First-principles data

| Crystal | Space group | Functional | Result |
|---|---|---|---|
| C6H10CoN2O8 | No. 15 | r2SCAN+U+rVV10 | b-axis hole effective mass 5.5 m₀; hole effective mass along a direction 10° from [101] 47 m₀ |
| CaBeTeO5 | No. 15 | r2SCAN meta-GGA | hole effective mass at 11° from the normal to the bc plane 2.0 m₀; b-axis hole effective mass 2.2 m₀; hole effective mass at 11° from the c axis 5.1 m₀ |
| Cs2ThI4Br2 | No. 12 | r2SCAN+rVV10 | b-axis hole effective mass 0.92 m₀; hole effective mass at 27° from the c axis 6.8 m₀; hole effective mass along a direction 5° from [101] 26 m₀ |
| Tl2Rh2SnO6 | C2/m | r2SCAN meta-GGA | b-axis hole effective mass 2.6 m₀; hole effective mass along a direction 7° from [10−1] 4.3 m₀; hole effective mass along a direction 19° from [101] 4.9 m₀ |